Calculated properties

## trigonal ScAlN2 [P3m1, no. 156]
MS0 results
volume: 12.5 A^3/atom